According to DFT (r2SCAN), Cs2F6Te (#186) has a mh (∥ ab) of 11 m₀ and a hole effective mass along [001] of 12 m₀.
At the r²SCAN shifted to the HSE06 gap level, AsCsH2Zn2 (#63) shows a threshold energy for direct absorption of 1 per micrometer of 3.41 eV, a calculated offset of the absorption onset above the band gap of 0.70 eV, a threshold energy for direct absorption of 10 per micrometer of 3.91 eV, a linear absorption coefficient (direct transitions, 589 nm) of 0.00 per μm and a photovoltaic efficiency limit of a 0.5 μm film from direct optical transitions of 1.9 %.
At the DFT (r2SCAN) level, Na3TbDy2O6 (sodium terbium dysprosium oxide) (#12) shows an electron effective mass along b of 0.42 m₀, an electron m* (∥ a) of 0.42 m₀ and a conduction-band effective mass normal to the (001) plane of 0.47 m₀.
At the r²SCAN+rVV10 level, C6H6Cl3N3O2 (#14) shows an avg. Bader vol. (C) of 7.7 Å³, an avg. Bader vol. (H) of 4.2 Å³, an avg. Bader vol. (O) of 17.2 Å³, an avg. Bader vol. (N) of 15.7 Å³ and an avg. Bader vol. (Cl) of 27.2 Å³.